Ru(CH₂CHCH₂)(CH₂CCH₂) adsorbed on the Ru (0001) facet by rev-vdW-DF2 (remark: this method missed its lab check) → formation energy referenced to solid Ru and gas-phase CH₄ and H₂ 4.99 eV
cyclo[CH₂CH₂CH₂CH₂CH₂CH]* on Mo(111) by r²SCAN+rVV10//rev-vdW-DF2 (remark: the same calculation in rev-vdW-DF2 missed its lab check) → formation energy with CH₄(g) and H₂(g) as reference states 3.80 eV